crystal & case & method & remark & result \\
\hline
amorphous InGaZnO$_{4}$ & O atom (bonded to 3 In and 1 Zn; 3.24 Å from the defect) at an O vacancy (charge 0; the missing O was bonded to 1 In, 1 Ga and 2 Zn; nearest metals In at 1.7 Å, Zn at 1.9 Å, Zn at 2.1 Å, Ga at 2.6 Å and In at 3.3 Å) & DFT (r2SCAN) & such values missed their lab check; a learned potential made the glass & quadrupole coupling C_Q of ¹⁷O -2.04 MHz; field-gradient asymmetry η 0.64 \\
a-In–Ga–Zn–O with cation ratio In:Ga:Zn = 1:3:2 & O atom (bonded to 3 Ga; 3.12 Å from the defect) at interstitial H (charge -1; as a hydroxyl; nearest metals Ga at 2.4 Å, Zn at 2.7 Å, Ga at 2.9 Å, In at 3.1 Å and In at 3.2 Å) & HSE06 on r²SCAN geometries & such values missed their lab check; a learned potential made the glass; metals trap two of the electrons, and in HSE06 such forms are almost never as stable as charge +1; includes a lasting rearrangement of the glass & quadrupole coupling C_Q of ¹⁷O 6.41 MHz \\